Computed values

Crystal  Symmetry  System  Theory  Remark  ⁶⁹Ga isotropic hyperfine coupling [MHz]  Axial hyperfine coupling constant b of ⁶⁹Ga (with A∥ = a + 2b) [MHz]
monoclinic gallium oxide  -  pair made of substitutional Zn on the Ga site and substitutional Ca on the Ga site (Zn(Ga)–Ca(Ga)), charge -1, spin 1/2, on the Ga site with 4 O at a mean 1.84 Å and the Ga site with 6 O at a mean 2.00 Å, about C1 symmetry, nucleus: Ga with 4 O at 1.83 to 1.87 Å, 3.43 Å from the atom with the most spin  r²SCAN on HSE06 geometries  the isotropic part lacks core polarization; in a test radical the isotropic part was over 25% off the all-electron value  -20.1  0.47
wurtzite GaN  P63mc  Cd on Ga's site next to Sn on Ga's site, charge +1, spin 1/2, about Cs symmetry, nucleus: Ga with 4 N at 1.93 to 1.95 Å, 1.95 Å from the atom with the most spin  HSE06  the isotropic part lacks core polarization  -90.8  1.41